With hybrid DFT (HSE06), we obtain for an In-on-Zn substitution (site 4 of 5) in Mg1 S4 Se2 Zn5 (space group Cm) (substituted fraction x = 1/10) a calculated largest energy gap near the Fermi level of 2.175 eV and a calculated E_gap (HOMO-LUMO) of 0.000 eV.
With vdW-DF-cx, we obtain for thoreaulite (Ta2SnO6) a calculated largest energy gap near the Fermi level of 2.260 eV and a calculated E_gap (HOMO-LUMO) of 2.260 eV.
Calculations on a Sc-on-Nb substitution in fergusonite yttrium niobate (space group C2/c) (substituted fraction x = 1/4) with DD-RSH-CAM (remark: doubtful) yield a calculated largest energy gap near the Fermi level of 3.853 eV. Experimentally, undoped YNbO4 (C2/c) has a band gap of 4.1 eV.
With RS-DDH, we obtain for a Ca-on-Zn substitution in zinc telluride (space group P6422) (substituted fraction x = 1/12) a calculated largest energy gap near the Fermi level of 0.992 eV and a calculated E_gap (HOMO-LUMO) of 0.992 eV. Measurements on undoped ZnTe (F-43m) find a band gap of 2.26 eV (bulk).
Calculations on Ba1 Sc1 Te3 (space group P-1) with hybrid DFT (HSE06) (remark: doubtful: it relaxed to a cell whose proportions differ from the given one's by over 8%) yield a calculated largest energy gap near the Fermi level of 1.911 eV and a calculated E_gap (HOMO-LUMO) of 1.911 eV.
With RS-DDH, we obtain for a neutral H-site vacancy in Cs1 H1 Se1 (space group R3m) (36 atoms per supercell) (remark: doubtful) a calculated largest energy gap near the Fermi level of 3.040 eV.
Calculations on a neutral O interstitial in Hf3TiSe8 (space group R-3m) (24-atom cell) with sX-LDA yield a calculated largest energy gap near the Fermi level of 0.509 eV and a calculated E_gap (HOMO-LUMO) of 0.509 eV.
With r2SCAN+rVV10, we obtain for a Mo-on-Mg substitution (site 2 of 3) in modified spinel magnesium orthosilicate (substituted fraction x = 1/16) a calculated largest energy gap near the Fermi level of 3.123 eV and a calculated E_gap (HOMO-LUMO) of 1.176 eV. Experimentally, undoped Mg2SiO4 (forsterite, Pnma) has a band gap of 8.7 eV (300 K, normal-incidence specular reflectance).